Computed values

According to mTASK, MoMn2O6 (space group P-31m) has a density of states within about 0.2 eV of the Fermi level of 0.190 states/eV per atom, a spin polarisation near the Fermi level of 100 % and a largest spin moment on one atom of 3.587 μB.